Simulation summary

1. Hf-Ta-V compound HfTa<sub>3</sub>V<sub>8</sub> (P3m1), neutral vanadium on the Ta site (next to 1 Hf, 3 Ta and 12 V), 36-atom supercell, referenced to the pure elements: PBEsol formation energy 0.77 eV
2. Zr-Ta-Nb compound ZrTaNb (Cm): LDA density of states within about 0.4 eV of the Fermi level 1.372 states/eV per atom
3. Ge<sub>2</sub>SiC (R3m), Ga substitutional on Si (Ga<sub>Si</sub>) (next to 3 C and 1 Si), 25% Ga doping: SCAN density of states within about 0.4 eV of the Fermi level 0.148 states/eV per atom
4. BaSrZr<sub>2</sub>O<sub>6</sub> (barium strontium zirconium oxide) (I-42m), (100)-oriented surface, 11.6 Å thin film: rigid-ion Morse (force field) surface energy 1.95 J/m²
5. Hf<sub>4</sub>ZrTiS<sub>2</sub>Se<sub>10</sub> (P1): MS-B86bl (remark: doubtful: it includes the strain energy of another functional's geometry) energy of mixing from Hf2TiSSe5 and Hf2ZrSSe5 in the Cm structure 2.097 meV/atom
6. K<sub>2</sub>MnCl<sub>4</sub>Br<sub>2</sub> (I4/mmm), Re substitutional on Mn (Re<sub>Mn</sub>), 1 out of 4: r²SCAN net spin moment of the cell 12 μB, largest spin moment on one atom 3.068 μB
7. Sc2CuGa2 (P4/mbm), (100) surface, 9.7 Å film: PBEsol work function 3.32 eV
8. Ge<sub>6</sub>AsNO<sub>8</sub>F<sub>6</sub> (R3): r2SCAN+rVV10 mean electron effective mass 2.50 electron masses
9. Ag-Zn-Ga compound Ag<sub>2</sub>Zn<sub>3</sub>Ga<sub>2</sub> (C2/m), (001)-oriented surface, 13.0 Å thin film: r²SCAN density of states within about 0.2 eV of the Fermi level 0.246 states/eV per atom
10. Ta<sub>2</sub>S<sub>3</sub> (tantalum sulfide) (P2<sub>1</sub>/m): PBEsol lowest optical phonon at the zone centre (negative if imaginary) 90.54 cm⁻¹
11. TiV5Sn2 (P-4m2), Ta substituting for Ti, 1 in 4: PBEsol density of states within about 0.4 eV of the Fermi level 1.342 states/eV per atom
12. SrMgZn<sub>2</sub>Ge<sub>2</sub> (strontium magnesium zinc germanide) (P-3m1), (11-20)-oriented surface, 8.6 Å thin film: HSE06 ionization potential 3.42 eV
13. Nb-W-Rh compound Nb<sub>6</sub>WRh (I4/mmm): PBEsol density of states within about 0.2 eV of the Fermi level 0.739 states/eV per atom, shear modulus (Hill average) 77.91 GPa, Young's modulus (Hill average) 208.4 GPa, elastic constant C11 312.0 GPa, elastic constant C12 181.9 GPa, elastic constant C13 151.8 GPa
14. Cu-Al compound Cu<sub>8</sub>Al<sub>3</sub> (C2/m), (100)-oriented surface, 8.0 Å thin film: r2SCAN+D3(BJ) (remark: doubtful) density of states within about 0.2 eV of the Fermi level 0.337 states/eV per atom
15. Mo-Rh-Pt compound Mo<sub>2</sub>RhPt (P4/mmm), neutral interstitial B (B<sub>i</sub>), 32-atom supercell, referenced to the pure elements: rev-vdW-DF2 (remark: doubtful: it includes the strain energy of another functional's geometry) formation energy 0.78 eV
16. Zr-Au-Ga compound ZrAuGa, film, in (110) orientation,, about 13 Å thick, with thallium in place of the outermost gallium: PBEsol work function 4.47 eV